First-principles data

| compound | space group | system | functional | remark | result | lab value |
|---|---|---|---|---|---|---|
| AgZnGa | I4mm | (100) surface, 12.1 Å film | r2SCAN meta-GGA | doubtful | mean density of states in a window of roughly ±0.2 eV centred on EF 0.247 states/eV per atom | - |
| Sc3Pd2Ni | P-3m1, no. 164 | - | DFT (PBEsol) | without LO-TO splitting | highest optical phonon frequency at Γ 253 1/cm | - |
| MgPb3S2Se2 | R3m | - | HLE16 | - | electron band mass 0.37 m_e | - |
| Sc2SbSe(11-20) slab | R-3m, no. 166 | d_slab = 9.9 Å | EV93 | - | mean density of states in a window of roughly ±0.2 eV centred on EF 0.502 states/eV per atom | - |
| Zr5Te4 | I4/m, no. 87 | In_Zr (12-fold site), 1 in every 15 substituted | optPBE-vdW | - | mean density of states in a window of roughly ±0.4 eV centred on EF 0.597 states/eV per atom | - |
| orthorhombic bismuth vanadate(010) slab | - | d_slab = 17.8 Å | HISS | - | calculated E_gap 4.48 eV | - |
| Cu2O | Pn-3m | (311) surface, 6.4 Å film | MACE-MPA-0 (machine-learned potential) | - | surface energy γ 0.74 J m-2 | - |
| Cs2TlSb | P21/m | (010) surface, 7.1 Å film | DFT (PBEsol) | - | ionization potential 2.39 eV | - |
| Nb2VSi2 | P4/mbm, no. 127 | neutral Va_Si, 30-atom host supercell, chemical potentials taken from the elemental phases | DFT (PBEsol) | - | E_f 2.81 eV | - |
| Li4BaAs2(11-20) slab | R-3m, no. 166 | d_slab = 11.1 Å | DFT (PBEsol) | - | surface energy γ 0.78 J m-2 | - |
| NaBaNb2O6 | Cmmm, no. 65 | neutral O_i, supercell of 30 atoms | r2SCAN meta-GGA | - | mean density of states in a window of roughly ±0.4 eV centred on EF 0.114 states/eV per atom | - |
| InGaAs2 | P-4m2 | (100) surface, 10.4 Å film | r²SCAN+D3(BJ)-ATM | - | calculated Eg^dir 1.044 eV | Ga0.5In0.5As (alloy, F-43m): band gap = 0.72 eV (polycrystal, 300 K, direct, n = 5e16 to 2.5e18 cm-3, photoconductivity) |
| Bi2Sb2Se3Te3 | P2/m | sheet, 1 layer | rVV10 | - | formation energy -0.14 eV/atom | - |
| MoPAs | C2/m | - | AM05 | - | mean density of states in a window of roughly ±0.4 eV centred on EF 0.322 states/eV per atom | - |
| CaPd2GeSi | P4/nmm, no. 129 | neutral v_Ca, 30-atom host supercell, chemical potentials taken from the elemental phases | optB88-vdW | doubtful: it includes the strain energy of another functional's geometry | E_f 3.36 eV | - |
| La2PdZn | P2_1/m, no. 11 | Al_Zn, 1 in every 8 substituted | PET-OMat-S (machine-learned potential) | - | substitutional energy 0.03 eV | - |
| BeCdHgTe3 | Cm | - | HISS+SOC | - | calculated Eg^dir 1.571 eV | - |
| cubic indium nitride | - | Au_In, 1 in every 27 substituted | r2SCAN meta-GGA | doubtful | substitutional energy 4.58 eV | - |
| LiZn2GaS4 | I-42m, no. 121 | Cd_Zn, 1 in every 8 substituted | AM05 | doubtful: it includes the strain energy of another functional's geometry | substitutional energy 0.22 eV | - |
| Nb3WMo2Co7 | R3m, no. 160 | - | DFT (PBEsol) | - | unit-cell parameter a 4.746 Å; c-axis lattice parameter 25.44 Å | - |
| Ti4Mo(100) slab | I4/m, no. 87 | d_slab = 7.2 Å | r2SCAN meta-GGA | - | surface energy γ 2.40 J m-2 | - |
| TeO2 | C2/c | - | r²SCAN+rVV10 | - | unit-cell parameter a 7.236 Å; b lattice parameter 4.925 Å; c-axis lattice parameter 5.256 Å | - |
| ordered InP0.5As0.5 | Cm, no. 8 | Se_P (site 1 of 4), 1 in every 8 substituted | r2SCAN meta-GGA | - | unit-cell parameter a 14.19 Å; b lattice parameter 4.277 Å; c-axis lattice parameter 14.79 Å; ⟨dNN⟩ (dopant site, 4-fold coordination) 2.744 Å; relative change in volume per atom 1.963 % | - |
| Zr2PdNi3In2 | P-4m2, no. 115 | neutral v_Ni (site 3 of 3), supercell of 32 atoms | HSE06 hybrid DFT | - | mean density of states in a window of roughly ±0.4 eV centred on EF 0.519 states/eV per atom | - |
| W3Si5C8 | Cm, no. 8 | Al_Si (site 5 of 5), 1 in every 10 substituted | r2SCAN meta-GGA | - | substitutional energy 0.04 eV | - |
| In2Al2NP3(11-20) slab | P3m1, no. 156 | d_slab = 9.6 Å | r2SCAN meta-GGA | - | surface energy γ 0.71 J m-2 | - |
| Hf2AuN | P6_3/mmc, no. 194 | Ag_Au, 1 in every 8 substituted | PET-OMAD-S (machine-learned potential) | - | substitutional energy 0.90 eV | - |
| RuNi3Si8 | Fmmm, no. 69 | neutral v_Ni (site 2 of 2), supercell of 24 atoms | optB88-vdW | - | mean density of states in a window of roughly ±0.4 eV centred on EF 0.269 states/eV per atom | - |
| Sr3Pd | Cmcm | - | r2SCAN meta-GGA | - | mean density of states in a window of roughly ±0.4 eV centred on EF 0.688 states/eV per atom | - |
| WTaAs3 | C2/m, no. 12 | - | HISS | - | calculated E_gap 0.00 eV | - |
| ordered Na0.5Li0.5HS | C2, no. 5 | neutral v_S, supercell of 24 atoms | PBEsol+D3 | - | calculated largest energy gap near the Fermi level 3.319 eV; calculated energy of the lowest unoccupied state relative to the highest occupied state 3.319 eV | - |
| BaTiNiAs2 | - | (100) thin film, thickness t ≈ 12 Å | HISS | - | total magnetic moment per atom 0.13 μB per atom | - |